First-principles data

optB88-vdW//r2SCAN+rVV10 predicts that the reaction O-H* + Ru(PhEt)(Et-chd) → O-Ru(PhEt)(Et-chd·H)* (Ru(PhEt)(Et-chd) = (1-ethyl-1,4-cyclohexadiene)(ethylbenzene)ruthenium) on amorphous Al₂O₃ surface bearing 7.2 OH groups per nm² (1.11 nm² surface unit cell) (remark: r2SCAN+rVV10 missed its lab check on barriers; a lower path may exist; crowded by its periodic images; one patch of a glass that a learned potential made; the slab has a lower form) has an activation barrier (from the adsorbed state) of 1.46 eV and a transition-state energy (relative to the separated reactants) of 0.03 eV.
HSE06-D3(BJ)//r2SCAN+rVV10 with a ωB97M-V cluster correction predicts that the reaction GeH4(g) → GeH3* + H* (dissociative adsorption) at the two atoms of one dimer (bare Si and bare Si) on otherwise Cl-covered Si(001)-2×1 (2.36 nm² cell) (remark: r2SCAN+rVV10 missed its lab check on barriers) has an activation barrier (from the adsorbed state) of 0.39 eV, a transition-state energy (relative to the separated reactants) of -0.27 eV and a reverse barrier of 2.34 eV.
rev-vdW-DF2//r2SCAN+rVV10 gives the reaction N-H* + WF6 → N-WF5* + HF at a full inhibitor layer of acetylacetone (enol) (bound by Hacac + NH2* → C5H7O2* + NH3; 3.4 per nm²) on non-crystalline Si₃N₄ with 4.3 surface NH₂ and 4.3 surface NH per square nanometer (1.16 nm² surface unit cell) (remark: not checked against measurements; a structure isn't fully relaxed; from a constrained structure, not a true saddle; its edge-sharing tetrahedra may be unusually reactive; its electronic state is in doubt; one patch of a glass that a learned potential made; the slab has a lower form) an activation barrier (from the adsorbed state) of 3.82 eV.
rev-vdW-DF2//r2SCAN+rVV10 gives the etch step SF6(g) → F (on 1 Zr) + F (on 2 Zr) + SF4 (on 1 Zr), where the SF4 is held only through its F, with no bond from its S to the surface (SF6 breaking its S-F bond) on unmodified (1̄11) face of monoclinic-phase ZrO₂ (surface unit cell of 1.33 nm²) (remark: not checked against measurements; its electronic state is in doubt; the path was followed in a higher electronic state) an activation barrier (from the adsorbed state) of 0.92 eV, a transition-state energy (relative to the separated reactants) of 0.64 eV, a reverse barrier of 0.85 eV and an overall barrier (largest rise from any state to a later one) of 0.92 eV.
RPBE//r2SCAN+rVV10 predicts that the etch step *NH + HBr(g) → Br (on 1 Ga) + *NH-H (HBr splitting its H-Br bond; once the site has reacted with 1 HBr) on bare GaN(10-10) (0.99 nm² cell) (remark: not checked against measurements) has an activation barrier (from the adsorbed state) of 0.65 eV, a transition-state energy (relative to the separated reactants) of 0.56 eV and a reverse barrier of 1.71 eV.
r2SCAN+rVV10 predicts that the reaction Br* + H* → HBr(g) (recombinative desorption) at neighbouring atoms of two dimers in one row (Ge-Br and Ge-H) on otherwise H-saturated Ge(001)(2×1) (surface cell area 2.56 nm²) (remark: this method missed its lab check on barriers; no saddle was found) has an activation barrier of 2.55 eV.
RPBE//r2SCAN+rVV10 predicts that the reaction N-H* + TiCl4 → N-TiCl3* + HCl (first ligand exchange) on AlN (101̄0) surface, NH₂:Al = 1:1 and H:N = 1:1 in the top layer, NH₂ on Al and H on N (surface cell area 0.93 nm²) (remark: r2SCAN+rVV10 missed its lab check on barriers; other bonds change too) has an activation barrier (from the adsorbed state) of 0.54 eV, a transition-state energy (relative to the separated reactants) of 0.57 eV, a reverse barrier (from the adsorbed products) of 0.87 eV and an overall barrier (largest rise from any state to a later one, desorption included) of 0.77 eV.
HSE06-D3(BJ)//r2SCAN+rVV10 with a ωB97M-V cluster correction predicts that the etch step (*O)SiCl3 + HCl(g) + H2O(g) → *OH + H2O(g) + SiCl4(g) (HCl breaking the last Si-O back bond, with H2O as the proton's relay; once the site has reacted with 2 HCl) on amorphous SiO₂ surface bearing 4.1 OH per square nanometer (Si site with initial bond lengths Si-O 1.61 Å and Si-Cl 2.01, 2.03, 2.04 Å, breaking the 1.61 Å bond, 1.45 nm² cell) (remark: r2SCAN+rVV10 missed its lab check on barriers; a proton is already shared or passed in the adsorbed state; one patch of a glass that a learned potential made; one site of one small amorphous model; the surface is metastable, as it has a lower form) has an activation barrier (from the adsorbed state) of 1.23 eV and an overall barrier (largest rise from any state to a later one, desorption included) of 1.30 eV.
r2SCAN+rVV10 predicts that the reaction SiH3CH3(g) → SiH2CH3* + H* (dissociative adsorption; SiH2CH3 goes to the Ge atom and H to the Si atom) at the two atoms of one dimer (bare Si and bare Ge) on otherwise H-covered Si(001)-2×1 (2.36 nm² cell) (remark: this method missed its lab check on barriers) has an activation barrier (from the adsorbed state) of 0.30 eV, a transition-state energy (relative to the separated reactants) of -0.22 eV and a reverse barrier of 1.96 eV.
optB88-vdW//r2SCAN+rVV10 gives the reaction Ta(NtBu)(NMe2)3 → Ta(NMe2)3* + NtBu* (Ta(NtBu)(NMe2)3 = (tert-butylimido)tris(dimethylamido)tantalum) on clean (0001) facet of Ru (1.01 nm² surface unit cell) (remark: r2SCAN+rVV10 missed its lab check on barriers; crowded by its periodic images) an activation barrier (from the adsorbed state) of 0.78 eV and a transition-state energy (relative to the separated reactants) of -2.54 eV.
ωB97M-V//r2SCAN+rVV10 gives the reaction HfCl4 → HfCl3* + Cl* (dissociative adsorption) on β-Ga₂O₃(010) without adsorbates (surface cell area 1.37 nm²) (remark: r2SCAN+rVV10 missed its lab check on barriers) an activation barrier (from the adsorbed state) of 0.18 eV, a transition-state energy (relative to the separated reactants) of -3.83 eV and a reverse barrier of 0.36 eV.
r2SCAN+rVV10 gives the etch step HCl(g) → Cl (on 1 Ge) + H (on 1 O) (HCl splitting its H-Cl bond, starting over Ge and O) on bare rutile GeO₂(110) slab (1.07 nm² supercell) (remark: not checked against measurements; no saddle was found; sensitive to the slab's thickness) an activation barrier (from the start of the path) of 0.00 eV.